crystal & case & theory & remark & overall reaction energy per removed atom [eV] \\
\hline
a-HfO$_{2}$ with an areal fluorine density of 6.7×10¹⁴ cm⁻² & reaction Hf* + 4 F* + 4 Hhfac(g) → Hf vacancy + Hf(hfac)4(g) + 4 HF(g) at a top Hf atom (originally bonded to 5 F and 1 O), in-plane supercell area: 1.19 nm2 & RPBE//r2SCAN+rVV10 & r2SCAN+rVV10 missed its lab check on which materials etch; one patch of a glass that a learned potential made; the surface is metastable, as it has a lower form & 2.83 \\
fluorinated α-Al2O3(0001), with 10.2 F per nm² & reaction Al* + 3 F* + 2 Sn(acac)2(g) → Al vacancy + AlF(acac)2(g) + 2 SnF(acac)(g) at a top Al atom (originally bonded to 3 F and 3 O), in a rebuilt form of the surface, 1.37 nm² cell & ωB97M-V//r2SCAN+rVV10 & r2SCAN+rVV10 missed its lab check on which materials etch; the starting site has a lower form; the surface has many rebuilt forms, and lower ones may exist & 3.11 \\
α-AlF$_{3}$(01-12) + 1 AlF$_{3}$ & reaction Al* + 3 F* + 3 HCOOH(g) → Al(HCOO)3(g) + 3 HF(g) at the added Al atom (originally bonded to 5 F), in-plane supercell area: 1.92 nm2 & HSE06-D3(BJ)//r2SCAN+rVV10 & r2SCAN+rVV10 missed its lab check on which materials etch & 3.04 \\
HfF4(100) & reaction Hf* + 4 F* + 4 HCOOH(g) → Hf vacancy + Hf(HCOO)4(g) + 4 HF(g) at a top Hf atom (originally bonded to 6 F), 1.52 nm² cell & rev-vdW-DF2//r2SCAN+rVV10 & r2SCAN+rVV10 missed its lab check on which materials etch & 3.61 \\